Al1 Cu2 Pt1 (#225)
functional: PW91
remark: doubtful: the cell is unstable against strain in DFT
stiffness matrix element C11: 142.7 GPa
stiffness matrix element C12: 170.2 GPa
stiffness matrix element C44: 77.26 GPa

Si2 W1 Zr1 (#187)
functional: PET-OMat-S (machine-learned potential)
stiffness matrix element C11: 183.8 GPa
stiffness matrix element C12: 192.4 GPa
stiffness matrix element C13: 99.52 GPa
stiffness matrix element C33: 191.3 GPa
stiffness matrix element C44: 107.5 GPa

Al2 Pt1 Rh1 (#123)
functional: PET-OMat-S (machine-learned potential)
stiffness matrix element C11: 193.8 GPa
stiffness matrix element C12: 214.6 GPa
stiffness matrix element C13: 141.6 GPa
stiffness matrix element C33: 294.6 GPa
stiffness matrix element C44: 87.20 GPa

B2 PdCu (#221)
functional: DFT-LDA
stiffness matrix element C11: 237.9 GPa
stiffness matrix element C12: 195.2 GPa
stiffness matrix element C44: 121.3 GPa
Hill-averaged Poisson ratio: 0.366